According to DFT-r2SCAN, tetragonal Fe6Co2N(101) in I4/mmm (8.2 Å thick) has a specific surface energy of 2.42 J m-2. According to PET-OMat-S (machine-learned potential), tetragonal MnPtCu2(100) in I4/mmm (3.7 Å thick) has a specific surface energy of 1.68 J m-2. According to DFT-PBEsol, monoclinic BaAg2SnS2Se2(100) in C2 (8.2 Å thick) has a specific surface energy of 0.27 J m-2. According to DFT-r2SCAN, orthorhombic Na3H2I(100) in Immm (8.6 Å thick) has a specific surface energy of 0.30 J m-2. According to DFT (LDA), the (110) surface of GaAlSb2 in I-42d (8.7 Å film) (remark: doubtful: it includes the strain energy of another functional's geometry) has a specific surface energy of 0.68 J m-2. At the r²SCAN+SOC level, tetragonal Ir2Pt(100) in I4/mmm (9.6 Å thick) shows a specific surface energy of 2.68 J m-2. According to MACE-MPA-0 (machine-learned potential), tetragonal SrRuGa(101) in P4/nmm (7.5 Å thick) has a specific surface energy of 0.89 J m-2. At the r²SCAN+rVV10 level, the (10-10) surface of MgScCu2 in P63/mmc (11.4 Å film) shows a specific surface energy of 1.88 J m-2. At the SevenNet-l3i5 (machine-learned potential) level, the (100) face of orthorhombic Mo2N (dimolybdenum nitride) in Pmmn (4.3 Å thick) shows a specific surface energy of 1.98 J m-2. According to WC, trigonal ordered Ba0.5Sr0.5(10-10) in P-3m1 (3.7 Å thick) (remark: doubtful: it includes the strain energy of another functional's geometry) has a specific surface energy of 0.39 J m-2. At the r²SCAN-L level, tetragonal VIr3In2(110) in P4/mmm (8.2 Å thick) (remark: doubtful: it includes the strain energy of another functional's geometry) shows a specific surface energy of 1.52 J m-2. According to DFT-HSE06, the (110) surface of Ag2SnTe3 in Cmc21 (6.7 Å film) has a specific surface energy of 0.23 J m-2.